DFT results

Formula & Symmetry & System & Functional & Remark & Result \\
\hline
Ti3FeIr2 & P4/mmm & (101) facet, 8.4 Å thin film & r²SCAN & doubtful & density of states within about 0.2 eV of the Fermi energy 0.640 states/eV per atom \\
RuNi4Ga5 & P4/mmm & (110) facet, 8.3 Å thin film & GGA-PBEsol & - & surface energy σ 1.39 J m-2 \\